Simulation summary

We ran r²SCAN on an O atom (bonded to 1 In and 2 Ga; 3.63 Å from the defect) at an O vacancy holding two H (charge 0; as two H on metals; the missing O was bonded to 2 In, 1 Ga and 1 Zn; nearest metals Ga at 1.7 Å, Zn at 2.1 Å, In at 2.5 Å, In at 2.8 Å and Ga at 2.9 Å) in amorphous InGaZnO4 of low density (5.53 g/cm³) (remark: not checked against measurements; a learned potential made the glass; with the core hole its sign may differ) and found that its initial-state O 1s core-level shift (CLS) from the mean O binding energy in the defect-free film is -0.23 eV and its O 1s binding energy shift in the initial-state approximation, relative to the same atom without the defect is -0.13 eV.

We ran r2SCAN+rVV10 on HfCl4 adsorbed on fluorinated anatase TiO2(001), with 4.7 terminal F per nm² (coverage 0.78 per nm², intact) (remark: not checked against measurements; the real surface's reconstruction is left out) and found that its adsorbate binding energy E$_b$ (more negative = stronger binding) is -2.15 eV.

When a N$_{i}$ center in B4 ZnO (charge +1, spin 1, about Cs symmetry, nucleus: Zn with 4 O at 1.91 to 2.11 Å, 2.81 Å from the atom with the most spin) is calculated with DD-PBE0 on HSE06 geometries, the C$_Q$(⁶⁷Zn) is 45.0 MHz and the Voronoi atomic spin population ρ is 0.012 electrons.

When the aqueous cleavage of the Si-O bond of Si(OSiH3)(CH3)2-OSiH3 (a cluster model of a low-k organosilicate) by HF (3 further explicit waters, etchant at 1 mol/L, associative path) is calculated with r2SCAN-D4/SMD//B3LYP-D4 (remark: this method missed its lab check), the largest free energy barrier at 25 °C measured from the reactants or any preceding minimum is 82.1 kJ/mol and the per-bond log10 TST rate (rate in s⁻¹) for 1 M etchant at T = 25 °C is -1.6.

When F on Ag's site in Ag [Fm-3m] is calculated with LAK + defect scattering theory, the residual resistivity per atomic percent in the dilute limit is 4.32 μΩ cm per at.%.

We ran r²SCAN on LuOsB$_2$ [Pnma, orthorhombic] (r2SCAN structure, axes b < a < c) and found that its ⟨v$_F$⟩ is 2.49 ×10⁵ m/s.

We ran LAK with a full core hole on r2SCAN geometries on an O atom (neighbours In at 2.13 Å (which has 6 O), In at 2.15 Å (5 O), In at 2.18 Å (6 O), In at 2.43 Å (5 O); 3.04 Å from the defect) at an O vacancy (charge +2; the missing O was bonded to 3 In; nearest metals In at 2.1 Å, In at 2.5 Å, In at 3.3 Å, In at 3.4 Å and In at 3.5 Å) in In$_2$O$_3$ in the amorphous phase (1 eV broadening, energy scale calibrated to ZnO's measured peak) (remark: not checked against measurements; a learned potential made the glass; includes a lasting rearrangement of the glass) and found that its O K-edge σ$_{abs}$ at peak 1 of 3 is 0.92 Mb, its oxygen K-edge photoabsorption cross section at peak 2 of 3 is 0.83 Mb and its O K-edge XAS peak height (absolute cross section, 3rd of 3 peaks) is 0.34 Mb.

When a freestanding 1.11-nm-thick (111)-oriented thin film of Ir [Fm-3m, cubic] (5 atomic layers, with 7.8 F atoms/nm² adsorbed in an ordered layer on the top face, 300 K, current along [10-1]) is calculated with PBEsol + non-self-consistent spin-orbit coupling on rescaled r2SCAN geometries (remark: not checked against measurements), the G$_{ball}$/W (ΔE$_F$ = -0.2 eV) is 19.6 G₀/nm, the G$_{ball}$/W (ΔE$_F$ = -0.1 eV) is 20.0 G₀/nm, the G$_{ball}$/W (ΔE$_F$ = +0.1 eV) is 18.9 G₀/nm and the G$_{ball}$/W (ΔE$_F$ = +0.2 eV) is 18.0 G₀/nm.